Crystal; Symmetry; Functional; Result
rhombohedral ScZrPt2Sn2 intermetallic; R3m; r2SCAN; "imaginary part of the interband dielectric function at 3 eV 21; imaginary part of the interband dielectric function at 5 eV 7.6"
hexagonal magnesium zirconium indium nitride MgZr4InN2; P-6m2; r2SCAN; "imaginary part of the interband dielectric function at 3 eV 12; imaginary part of the interband dielectric function at 5 eV 8.5"
tetragonal lanthanum magnesium gold germanide La2MgAu3Ge4; P-4m2; r2SCAN; "imaginary part of the interband dielectric function at 0.5 eV 62; imaginary part of the interband dielectric function at 0.75 eV 33; imaginary part of the interband dielectric function at 1 eV 19; imaginary part of the interband dielectric function at 1.25 eV 22; imaginary part of the interband dielectric function at 1.5 eV 21; imaginary part of the interband dielectric function at 2 eV 21"
Mg2Pd3P; R-3m; r2SCAN; "imaginary part of the interband dielectric function at 0.5 eV 24; imaginary part of the interband dielectric function at 0.75 eV 17; imaginary part of the interband dielectric function at 1 eV 19; imaginary part of the interband dielectric function at 1.25 eV 22; imaginary part of the interband dielectric function at 1.5 eV 27; imaginary part of the interband dielectric function at 2 eV 17"
hexagonal Mg3NiRh2Sn3 intermetallic; P-62m; r2SCAN; "imaginary part of the interband dielectric function at 0.5 eV 83; imaginary part of the interband dielectric function at 0.75 eV 58; imaginary part of the interband dielectric function at 1 eV 43; imaginary part of the interband dielectric function at 1.25 eV 35; imaginary part of the interband dielectric function at 1.5 eV 23; imaginary part of the interband dielectric function at 2 eV 12"
tetragonal silver antimonide Ag4Sb; I4/m; r2SCAN; "imaginary part of the interband dielectric function at 0.5 eV 36; imaginary part of the interband dielectric function at 0.75 eV 49; imaginary part of the interband dielectric function at 1 eV 43; imaginary part of the interband dielectric function at 1.25 eV 38; imaginary part of the interband dielectric function at 1.5 eV 28; imaginary part of the interband dielectric function at 2 eV 22"
tetragonal PtCu4Au5 intermetallic; P4/mmm; r2SCAN; "imaginary part of the interband dielectric function at 3 eV 7.9; imaginary part of the interband dielectric function at 5 eV 4.9"
hexagonal scandium zinc arsenide Sc6ZnAs2; P-62m; r2SCAN; "imaginary part of the interband dielectric function at 0.5 eV 25; imaginary part of the interband dielectric function at 0.75 eV 19; imaginary part of the interband dielectric function at 1 eV 20; imaginary part of the interband dielectric function at 1.25 eV 21; imaginary part of the interband dielectric function at 1.5 eV 22; imaginary part of the interband dielectric function at 2 eV 15"
tetragonal rhodium zinc indium boride Rh5Zn2InB2; P4/mbm; r2SCAN; "imaginary part of the interband dielectric function at 0.5 eV 53; imaginary part of the interband dielectric function at 0.75 eV 41; imaginary part of the interband dielectric function at 1 eV 29; imaginary part of the interband dielectric function at 1.25 eV 20; imaginary part of the interband dielectric function at 1.5 eV 17; imaginary part of the interband dielectric function at 2 eV 17"
rhombohedral BaPdPtZn intermetallic; R3m; r2SCAN; "imaginary part of the interband dielectric function at 0.5 eV 59; imaginary part of the interband dielectric function at 0.75 eV 32; imaginary part of the interband dielectric function at 1 eV 15; imaginary part of the interband dielectric function at 1.25 eV 14; imaginary part of the interband dielectric function at 1.5 eV 12; imaginary part of the interband dielectric function at 2 eV 8.1"
tetragonal Sc4Rh3Al intermetallic; P4/mmm; r2SCAN; "imaginary part of the interband dielectric function at 3 eV 11; imaginary part of the interband dielectric function at 5 eV 10"
trigonal hafnium sulfide Hf2S; P-3m1; r2SCAN; "imaginary part of the interband dielectric function at 3 eV 14; imaginary part of the interband dielectric function at 5 eV 9.7"
orthorhombic barium zinc bismuth arsenide Ba2ZnBiAs; Cmc21; r²SCAN+rVV10; "imaginary part of the interband dielectric function at 0.5 eV 1.9; imaginary part of the interband dielectric function at 0.75 eV 2.9; imaginary part of the interband dielectric function at 1 eV 3.4; imaginary part of the interband dielectric function at 1.25 eV 3.9; imaginary part of the interband dielectric function at 1.5 eV 4.8; imaginary part of the interband dielectric function at 2 eV 10"
hexagonal AsC2Nb4S; P-6m2; r2SCAN; "imaginary part of the interband dielectric function at 0.5 eV 48; imaginary part of the interband dielectric function at 0.75 eV 50; imaginary part of the interband dielectric function at 1 eV 65; imaginary part of the interband dielectric function at 1.25 eV 37; imaginary part of the interband dielectric function at 1.5 eV 25; imaginary part of the interband dielectric function at 2 eV 18"
La2AuIn2; C2/m; r2SCAN; "imaginary part of the interband dielectric function at 0.5 eV 53; imaginary part of the interband dielectric function at 0.75 eV 39; imaginary part of the interband dielectric function at 1 eV 29; imaginary part of the interband dielectric function at 1.25 eV 23; imaginary part of the interband dielectric function at 1.5 eV 20; imaginary part of the interband dielectric function at 2 eV 19"
cubic radium mercury fluoride RaHg4F12; Im-3m; r2SCAN; "imaginary part of the interband dielectric function at 0.5 eV 6.9; imaginary part of the interband dielectric function at 0.75 eV 1.6; imaginary part of the interband dielectric function at 1 eV 0.57; imaginary part of the interband dielectric function at 1.25 eV 0.25; imaginary part of the interband dielectric function at 1.5 eV 0.14; imaginary part of the interband dielectric function at 2 eV 0.33"
orthorhombic yttrium scandium selenide Y3ScSe4; Cmmm; r2SCAN; "imaginary part of the interband dielectric function at 3 eV 1.2; imaginary part of the interband dielectric function at 5 eV 6.4"
monoclinic platinum germanide Pt5Ge; C2/m; r2SCAN; "imaginary part of the interband dielectric function at 3 eV 12; imaginary part of the interband dielectric function at 5 eV 7.9"
tetragonal AsB2Ru5Ta2; P4/mbm; r2SCAN; "imaginary part of the interband dielectric function at 3 eV 24; imaginary part of the interband dielectric function at 5 eV 17"
tetragonal Zr2TiIr9 intermetallic; P4/mmm; r2SCAN; "imaginary part of the interband dielectric function at 0.5 eV 55; imaginary part of the interband dielectric function at 0.75 eV 32; imaginary part of the interband dielectric function at 1 eV 33; imaginary part of the interband dielectric function at 1.25 eV 43; imaginary part of the interband dielectric function at 1.5 eV 24; imaginary part of the interband dielectric function at 2 eV 21"
trigonal B2Cs3O6Sr; P-3m1; r2SCAN; "imaginary part of the interband dielectric function at 0.5 eV 0.00; imaginary part of the interband dielectric function at 0.75 eV 0.23; imaginary part of the interband dielectric function at 1 eV 4.1; imaginary part of the interband dielectric function at 1.25 eV 1.3; imaginary part of the interband dielectric function at 1.5 eV 0.76; imaginary part of the interband dielectric function at 2 eV 0.00"
tetragonal MgPtIn5 intermetallic; P4/mmm; r2SCAN; "imaginary part of the interband dielectric function at 0.5 eV 129; imaginary part of the interband dielectric function at 0.75 eV 98; imaginary part of the interband dielectric function at 1 eV 62; imaginary part of the interband dielectric function at 1.25 eV 49; imaginary part of the interband dielectric function at 1.5 eV 40; imaginary part of the interband dielectric function at 2 eV 21"
hexagonal BaPd3Sn2 intermetallic; P6/mmm; r2SCAN; "imaginary part of the interband dielectric function at 3 eV 7.3; imaginary part of the interband dielectric function at 5 eV 6.7"
tetragonal Ba2MgZn3Sn4 intermetallic; P-4m2; r2SCAN; "imaginary part of the interband dielectric function at 0.5 eV 27; imaginary part of the interband dielectric function at 0.75 eV 16; imaginary part of the interband dielectric function at 1 eV 11; imaginary part of the interband dielectric function at 1.25 eV 12; imaginary part of the interband dielectric function at 1.5 eV 16; imaginary part of the interband dielectric function at 2 eV 21"
tetragonal Zr5Co4Ru intermetallic; P4/mmm; r2SCAN; "imaginary part of the interband dielectric function at 0.5 eV 40; imaginary part of the interband dielectric function at 0.75 eV 30; imaginary part of the interband dielectric function at 1 eV 17; imaginary part of the interband dielectric function at 1.25 eV 15; imaginary part of the interband dielectric function at 1.5 eV 17; imaginary part of the interband dielectric function at 2 eV 17"
orthorhombic copper gold germanide Cu8Au4Ge; Pmm2; r2SCAN; "imaginary part of the interband dielectric function at 3 eV 7.7; imaginary part of the interband dielectric function at 5 eV 5.1"
orthorhombic Ba2Mg5Ag4 intermetallic; Fmmm; r2SCAN; "imaginary part of the interband dielectric function at 3 eV 5.2; imaginary part of the interband dielectric function at 5 eV 2.3"
Zr6Os7Ga16; Fm-3m; r2SCAN; "imaginary part of the interband dielectric function at 3 eV 10; imaginary part of the interband dielectric function at 5 eV 12"
LaYRhIr; F-43m; r2SCAN; "imaginary part of the interband dielectric function at 3 eV 12; imaginary part of the interband dielectric function at 5 eV 8.5"
tetragonal Ba3Cu2 intermetallic; P4/mbm; r2SCAN; "imaginary part of the interband dielectric function at 3 eV 6.2; imaginary part of the interband dielectric function at 5 eV 2.5"
cubic La2AgSn intermetallic; Fm-3m; r2SCAN; "imaginary part of the interband dielectric function at 3 eV 12; imaginary part of the interband dielectric function at 5 eV 8.3"
rhombohedral Sc2Cu7 intermetallic; R-3m; r2SCAN; "imaginary part of the interband dielectric function at 3 eV 12; imaginary part of the interband dielectric function at 5 eV 5.9"